We ran DFT (PBEsol) on the (010) surface plane of CuPtSb [Cmce] (thickness t = 12.0 Å) and found that its surface energy γ is 1.02 J/m2.
We ran r²SCAN+SOC on a Sc(Zr) center in ZrNbAl4 [F-43m] (1 in every 4 substituted) and found that its DOS within ~0.4 eV of EF is 0.358 states/eV per atom.
When Au substituting for Ru (next to 6 Ru and 8 Zr) in Zr2Ru3In [P4/mmm] (1 in 12) is calculated with HISS, the DOS within ~0.4 eV of EF is 0.218 states/eV per atom.
We ran rVV10 on a sheet of PtPdTe3Se [P3m1] (3 layers) and found that its DOS within ~0.2 eV of EF is 0.485 states/eV per atom.
When the (110) surface of MgPd2Sb [Fm-3m] (11.4 Å film) is calculated with DFT (PBEsol), the surface energy γ is 0.86 J/m2.
We ran DFT (r2SCAN) on the (010) surface plane of Sr3Mg2Al4 [C2/m] (thickness t = 7.2 Å) (remark: doubtful: it includes the strain energy of another functional's geometry) and found that its surface energy γ is 0.77 J/m2.
We ran hybrid DFT (HSE06) on TiPdSi [P-62m] and found that its calculated electronic band gap is 0.00 eV.
We ran hybrid DFT (HSE06) on the (010) surface plane of Ca2PdAu [P2_1/m] (thickness t = 4.5 Å) (remark: doubtful: it includes the strain energy of another functional's geometry) and found that its surface energy γ is 0.79 J/m2.
We ran DFT (PBEsol) on Ti3MoRh2 [P4/mmm] and found that its softest optical mode frequency at q = 0 (negative if unstable) is 89.72 cm-1.
When the (100) surface of TiTa [Cmmm] (4.6 Å film) is calculated with hybrid DFT (HSE06), the E_vac − EF is 4.54 eV.
We ran MEAM (force field) on MnCo3Fe6Ni6 [I4mm] and found that its bulk modulus B is 186 GPa.
When LaScZrPt2 [F222] is calculated with DFT (PBEsol), the V/N is 22.5 Å3/atom.
When the (010) surface plane of Sc4N2Se3 [C2/m] (thickness t = 5.5 Å) is calculated with hybrid DFT (HSE06), the mean nearest-neighbour (NN) spacing is 2.226 Å, the extent of the slab's atomic coordinates along the surface normal is 4.019 Å and the min. internuclear distance is 1.916 Å.
When a neutral Ti(In) center in MgTiPdIn [P4mm] (supercell of 32 atoms) is calculated with DFT (r2SCAN), the DOS within ~0.4 eV of EF is 0.755 states/eV per atom.
We ran MACE-MPA-0 (machine-learned potential) on a neutral H(i) center in barium aluminum tantalate (Ba2AlTaO6) [Fm-3m] (40-atom cell, chemical potentials of the pure elements) and found that its defect formation energy is 1.11 eV.
When HfTe4 [P4/mcc] is calculated with DFT (PBEsol), the C33 is 55.29 GPa, the C44 is 17.46 GPa, the ν (Hill average) is 0.176, the longitudinal wave velocity of the polycrystalline aggregate is 2.860 km s⁻¹, the polycrystalline shear wave velocity is 1.793 km s⁻¹ and the Debye temperature ΘD from the average sound velocity is 189.1 K.
We ran mBEEF on the (110) surface plane of dimanganese arsenide (Mn2As) [F-43m] (thickness t = 5.8 Å) (remark: doubtful: the cells may be in different spin or electronic states, so their differences needn't come from the stated change) and found that its net magnetic moment μ is 1.54 μ_B/atom.
We ran DFT (PBEsol) on the (10-10) surface plane of VNi3 [P6_3/mmc] (thickness t = 8.5 Å) and found that its calculated electronic band gap is 0.00 eV.
We ran DFT (r2SCAN) on Cd2HgS2Se [Imm2] and found that its formation energy is -0.61 eV atom⁻¹.
When Co11Pb4Si [Pm-3m] is calculated with DFT (PBEsol), the formation energy is 0.40 eV atom⁻¹.
We ran hybrid DFT (HSE06) on the (100) surface plane of Y5SiSe4 [I4/m] (thickness t = 18.1 Å) and found that its DOS within ~0.2 eV of EF is 0.319 states/eV per atom.
We ran r²SCAN+rVV10 on the (11-20) surface plane of BaFeTeO6 [P312] (thickness t = 5.1 Å) and found that its net magnetic moment μ is 0.44 μ_B/atom.
We ran DFT (r2SCAN) on a neutral Vac(Cr) center in TaCrP [P31m] (supercell of 27 atoms) (remark: doubtful) and found that its DOS within ~0.4 eV of EF is 0.541 states/eV per atom, its spin polarization around the Fermi energy is 5.77 %, its cell spin magnetic moment is 1.208 μ_B and its maximum site-projected spin moment is 0.824 μ_B.
We ran MS0 on the (001) surface plane of Ca2ScO3 [Immm] (thickness t = 9.9 Å) and found that its E_vac − EF is 3.48 eV.